Q: What does ωB97M-V//ωB97X-D3(BJ) give for the gas-phase dissociation MoCp(allyl)(CO) → MoCp(allyl) + CO (remark: not checked against measurements; far from the other functionals; a ground state's spin is unsure)?
A: The bond dissociation energy at 0 K is 1.70 eV.

Q: What does PBE0-D3(BJ)//ωB97X-D3(BJ) give for gas-phase SeS homolysis to Se and S (remark: not checked against measurements)?
A: The bond dissociation energy at 0 K is 3.98 eV.

Task: estimate the PBE0-D3(BJ)//ωB97X-D3(BJ) result for the dissociation of gaseous Mo(PF3) into Mo and PF3 (remark: not checked against measurements; a ground state's spin is unsure).
Answer: bond dissociation energy at 0 K 0.18 eV

Q: What does PBE0-D3(BJ)//ωB97X-D3(BJ) give for cleavage of the AlCl–NCO bond in gas-phase AlCl(NCO) (remark: not checked against measurements)?
A: The bond dissociation energy at 0 K is 3.25 eV.

Task: estimate the ωB97M-V//ωB97X-D3(BJ) result for the unimolecular decomposition of HOF(g) to OH(g) and F(g) (remark: not checked against measurements).
Answer: bond dissociation energy at 0 K 2.04 eV

Task: estimate the r²SCAN-D4//ωB97X-D3(BJ) result for the unimolecular decomposition of TaCl2Br2(g) to TaCl2Br(g) and Br(g) (remark: not checked against measurements; a ground state's spin is unsure).
Answer: bond dissociation energy at 0 K 3.91 eV

Q: What does PBE0-D3(BJ)//ωB97X-D3(BJ) give for the gas-phase dissociation NiCpF → NiF + Cp (remark: not checked against measurements)?
A: The bond dissociation energy at 0 K is 3.71 eV.

Task: estimate the r²SCAN-D4//ωB97X-D3(BJ) result for the unimolecular decomposition of LuF2(g) to LuF(g) and F(g) (remark: not checked against measurements).
Answer: bond dissociation energy at 0 K 6.19 eV

Task: estimate the CCSD(T)//ωB97X-D3(BJ) result for the gas-phase dissociation AlF3(SMe2) → AlF2(SMe2) + F (remark: not checked against measurements).
Answer: bond dissociation energy at 0 K 7.08 eV

Q: What does r²SCAN-D4//ωB97X-D3(BJ) give for the unimolecular decomposition of RuF2(g) to RuF(g) and F(g) (remark: not checked against measurements)?
A: The bond dissociation energy at 0 K is 5.44 eV.

Task: estimate the r²SCAN-D4//ωB97X-D3(BJ) result for the gas-phase dissociation IrH(PF3)3 → Ir(PF3)3 + H (remark: not checked against measurements).
Answer: bond dissociation energy at 0 K 3.41 eV

Q: What does B2GP-PLYP-D3(BJ)//ωB97X-D3(BJ) give for the gas-phase dissociation SiMe3(StBu) → SiMe3 + StBu (remark: not checked against measurements)?
A: The bond dissociation energy at 0 K is 3.81 eV.